Simulation summary

1. Ba6CuAg (#163): r2SCAN meta-GGA magnetic moment 0.00 μB per atom
2. Cu2GeSe3 (#9): r2SCAN meta-GGA magnetic moment 0.00 μB per atom
3. Mg3Nb2O8 (#15): r2SCAN meta-GGA magnetic moment 0.00 μB per atom
4. brookite TiO2: r²SCAN+rVV10 magnetic moment 0.00 μB per atom
5. BaPbBi4Nb4O18 (Amm2): r2SCAN meta-GGA magnetic moment 0.00 μB per atom
6. Ti2WRe (#225): r2SCAN meta-GGA magnetic moment 0.00 μB per atom
7. Ag16In15TaTe24Se8 (#1): r²SCAN+rVV10 (remark: the magnetic order is undecided) magnetic moment 0.03 μB per atom
8. SrCu4Si (#65): r2SCAN meta-GGA magnetic moment 0.00 μB per atom